r²SCAN gives Ca2ZnSi3 (Imm2) an average volume per atom of 20.8 A^3/atom.